{"compound": "Pu2Ir5B4", "space_group": "Fmmm", "method": "DFT-r2SCAN", "mean atoms-in-molecules (AIM) charge on Pu [e]": 1.48, "mean atoms-in-molecules (AIM) charge on Ir [e]": -0.64, "mean atoms-in-molecules (AIM) charge on B [e]": 0.06}
{"compound": "NiRhIr2", "space_group": "Pmm2", "method": "DFT-r2SCAN", "theoretical bandgap [eV]": 0.0}
{"compound": "CsUO3Br", "space_group": "P21/m", "method": "r2SCAN+rVV10", "b-axis hole effective mass [m0]": 2.7, "hole eff. mass (9° from [10−1]) [m0]": 21, "effective mass of holes in the [101] direction [m0]": 33}
{"compound": "MgRh2B2", "space_group": "Fddd", "method": "DFT-r2SCAN", "enthalpy of formation [eV/atom]": -0.4}
{"compound": "CuZn2F6", "space_group": "P21/c", "method": "DFT-r2SCAN", "enthalpy of formation [eV/atom]": -2.3}
{"compound": "Pd2PtBi2", "space_group": "R-3m", "method": "DFT-r2SCAN", "Pd-4d N(EF) per eV per Pd atom": 0.28, "Pt-5d N(EF) per eV per Pt atom": 0.27, "Bi-6s N(EF) per eV per Bi atom": 0.061, "Bi-6p N(EF) per eV per Bi atom": 0.45}
{"compound": "LiCeAgSe3", "space_group": "P21/m", "method": "DFT-r2SCAN", "enthalpy of formation [eV/atom]": -1.3}
{"compound": "BaNb3O7N", "space_group": "Cm", "method": "DFT-r2SCAN", "hydrostatic pressure coefficient of the energy gap [meV/GPa]": 8.4, "theoretical band gap volume deformation potential [eV]": -0.97, "theoretical slope of the minimum direct gap vs. ln(V/V0) [eV]": -0.97, "bulk modulus −V(∂P/∂V) [GPa]": 116}
{"compound": "Tl2PbGeS4", "space_group": "P21/c", "method": "r2SCAN+rVV10", "theoretical bandgap [eV]": 2.1}
{"compound": "Na2In2B2P4O16(OH)2", "space_group": "P21/c", "method": "DFT-r2SCAN", "stiffness matrix element C46 [GPa]": -0.4}
{"compound": "SrNiZnGe2", "space_group": "I-4m2", "method": "DFT-r2SCAN", "magnitude of the Ni quadrupole coupling constant [MHz]": 4.17, "max. NQR freq. (Ni) [MHz]": 2.09, "main component Vzz of the EFG tensor at Zn [×10²¹ V/m²]": -0.41, "Zn-site field-gradient asymmetry parameter": 0.00, "magnitude of the Zn quadrupole coupling constant [MHz]": 1.21, "max. NQR freq. (Zn) [MHz]": 0.362}
{"compound": "LuFe4Ge2", "space_group": "P42/mnm", "method": "DFT-r2SCAN", "mean Bader basin volume V_Bader of Lu [Å3]": 14.8, "mean Bader basin volume V_Bader of Fe [Å3]": 12.9, "mean Bader basin volume V_Bader of Ge [Å3]": 18.5}
{"compound": "Cu2CdSnTe3S", "space_group": "Cm", "method": "r2SCAN+rVV10", "stiffness matrix element C46 [GPa]": -0.4}
{"compound": "CoPt(NH3)4(C2O4)2·4H2O", "space_group": "I222", "method": "r2SCAN+U+rVV10", "μ_Co [μB]": 2.60}
{"compound": "SmPuSbI2", "space_group": "P3m1", "method": "r2SCAN+rVV10", "enthalpy of formation [eV/atom]": -1.4}
{"compound": "Y2ScAg", "space_group": "P4mm", "method": "DFT-r2SCAN", "(ρλ)_max (worst transport axis) [×10⁻¹⁶ Ω m²]": 50.3}